Q: What does DFT (PBEsol) give for a freestanding sheet of PbO-type FeTe (4 layers thick)?
A: The magnetization M is 1.00 Bohr magnetons per atom.

Q: What does PBE+D3 give for the (001) surface of CuAl4 in C2/m (11.9 Å film)?
A: The near-Fermi-level density of states (DOS, window half-width ≈ 0.2 eV) is 0.395 states/eV per atom.

Task: estimate the HSE06@PBE result for Ga substituting for In in In2O3 in Pbcn (12.5% Ga).
Answer: calculated widest DOS gap near the Fermi level E_F 2.526 eV and calculated highest occupied to lowest unoccupied eigenvalue gap 2.526 eV
Experiment gives undoped In2O3 (bixbyite, Ia-3) a band gap of 2.9 eV.

Q: What does DFT (LDA) give for the (110) surface of L10 AuCu in P4/mmm (8.1 Å film) (remark: doubtful: it includes the strain energy of another functional's geometry)?
A: The surface formation energy is 1.63 J/m2.

Task: estimate the DFT (PBE) result for a gallium substitutional in Si (on 1 of 32 sublattice sites).
Answer: length of lattice vector a 5.486 angstrom and relative change in volume per atom 0.590 %

Task: estimate the rev-vdW-DF2 result for a freestanding sheet of AuBr in P42/ncm, no. 138 (layer count 1).
Answer: calculated E_g 1.82 eV

Task: estimate the HSE06@PBE result for ordered WS0.5Se1.5 in P2/m, no. 10.
Answer: calculated E_g 1.24 eV

Q: What does hybrid DFT (HSE06) give for Pb substituting for Al (site 2 of 4) in InAl2N3 in P3m1 (25% Pb) (remark: doubtful: the run may have ended in a false, metastable or unconverged electronic or spin state)?
A: The calculated widest DOS gap near the Fermi level E_F is 0.334 eV, the calculated highest occupied to lowest unoccupied eigenvalue gap is 0.000 eV, the net spin magnetisation per cell is 0.040 μB and the largest local magnetic moment (spin contribution) is 0.022 μB.

Task: estimate the LAK result for a neutral germanium vacancy defect (site 2 of 2) in MgZnGe2Sb4 in I-4, no. 82 (32-atom supercell, referenced to the pure elements) (remark: doubtful: it includes the strain energy of another functional's geometry).
Answer: defect formation energy 1.50 eV

Q: What does DFT (PBEsol) give for Hf2TiSiO8 in Pm, no. 6?
A: The average distance d_avg from Ti to the 7 nearest atoms is 2.174 angstrom and the average distance d_avg from Si to the 7 nearest atoms is 2.092 angstrom.

Task: estimate the DFT (PBE) result for phosphorus substituting for tellurium (3-fold site) in a sheet of Sb2Te3 (16.7% P-doped).
Answer: out-of-plane distance between the outermost atoms 7.656 angstrom, ⟨d_NN⟩ (dopant site, 3-fold coordination) 2.669 angstrom and change in the in-plane area per atom -6.065 %

Q: What does PET-OMAD-S (machine-learned potential) give for a (100)-oriented Co2ZrSi2 surface in I4/mmm, no. 139 (3.7 Å thick layer)?
A: The surface formation energy is 2.52 J/m2.